Simulation summary

We ran DLPNO-CCSD(T)/CBS//B3LYP-D4 plus ωB97M-V/SMD solvation on the aqueous cleavage of the Ge-H bond of GeH(SiH3)F-H (a cluster model of SiGe) by OH⁻ (3 further explicit waters, etchant at 1 mol/L, associative path) (remark: this method missed its lab check; ωB97M-V's barriers for Ge and SiGe are far above those from measured etch rates) and found that its maximum Gibbs energy rise from the reactants or any minimum to a later transition state at 25 °C is 98.7 kJ/mol and its lg(k/s⁻¹) per bond from Eyring theory at 25 °C and c(etchant) = 1 mol/L is -4.5.
When a C atom (in C4H8O; bonded to H, O and C, and to N of the surface) of reacted butanal (inserted into a surface Si-N bond) on a-Si3N4 with 4.3 NH2/nm² and 4.3 NH/nm² (coverage 0.86 per nm²) is calculated with r2SCAN ΔSCF on r2SCAN+rVV10 geometries (remark: not checked against measurements; one small patch, and a learned potential made the glass; the surface is metastable, as it has a lower form; other products may be lower), the core-level C 1s binding-energy shift (relative to C bonded to H, O and C in gaseous butanal) is -2.71 eV, the initial-state part of the C 1s shift (relative to C bonded to H, O and C in gaseous butanal) is -0.89 eV and the final-state (screening) part of the C 1s shift (relative to C bonded to H, O and C in gaseous butanal) is -1.82 eV.
We ran DFT-r2SCAN on AlN (wurtzite), Be content 16.7% and Ge content 16.7% of cation sites (stress-free, one quasi-random Al32Be8Ge8N48 cell) (remark: the same calculation in HSE06 missed its lab check) and found that its calculated E_g (counting any defect levels) is 3.45 eV.
When the reaction Ir(CH2CHCHCH2)(Cp)* + O* → Ir(CH2CHCCH2)(Cp)* + OH* on Ir(111) is calculated with r2SCAN+rVV10//rev-vdW-DF2 (remark: this method puts whole depositions too far uphill), the ΔE_r (each adsorbed species calculated separately) is -3.17 eV.
We ran r2SCAN+rVV10//rev-vdW-DF2 on the reaction Ru(dmpd)2* + H* → Ru(dmpd)* + Hdmpd* on Ru(10-15) (Hdmpd: 2,4-dimethyl-1,3-pentadiene, dmpd: 2,4-dimethylpentadienyl) (remark: this method puts whole depositions too far uphill) and found that its ΔE_r (each adsorbed species calculated separately) is -1.75 eV.
When Zr on Si's site next to interstitial O in α-quartz SiO2 (P3221) (charge +2, spin 1, about C1 symmetry, nucleus: Zr with 5 O at 1.89 to 2.36 Å, part of the defect, 3.45 Å from the atom with the most spin) is calculated with PBEsol on HSE06 geometries (remark: the sign means little, as η is near 1), the ⁹¹Zr quadrupole coupling constant C_Q is 30.7 MHz.
We ran DFT-r2SCAN on Y-doped wurtzite Al0.75Sc0.25N with Y on 2.08% of cation sites (stress-free, one quasi-random Al35Sc12YN48 cell) (remark: the same calculation in r2SCAN+rVV10 missed its lab check) and found that its ion-clamped dielectric constant perpendicular to c is 4.84 and its high-frequency dielectric constant parallel to the c axis is 5.04.
When the gas-phase dissociation CuCp(SMe2) → Cu(SMe2) + Cp is calculated with PBE0-D3(BJ)//ωB97X-D3(BJ) (remark: not checked against measurements), the 0 K bond dissociation energy is 3.28 eV.